DFT results

When Ba4Rh2AgZn (P-6m2) is calculated with r2SCAN+rVV10, the (ρλ)_max (worst transport axis) is 35.7 ×10⁻¹⁶ Ω m².
When BaCaGaGe (No. 38) is calculated with r2SCAN, the (ρλ)_max (worst transport axis) is 292 ×10⁻¹⁶ Ω m².
When Ca2Pt3Al4Si (No. 115) is calculated with r2SCAN, the real part of the dielectric constant at a wavelength of 633 nm is -5.9 and the imaginary part of the dielectric function at 633 nm is 21.
We ran r2SCAN+rVV10 on RbLuBeSe3 (No. 63) and found that its electron effective mass me* along the a direction is 0.26 m₀, its me* along b is 1.1 m₀ and its electron effective mass along the c axis is 1.1 m₀.